Simulation summary

* ZrHfSe$_{2}$Te$_{2}$ (space group #10), +3% uniaxial deformation along [100]: HISS computed energy band gap 0.19 eV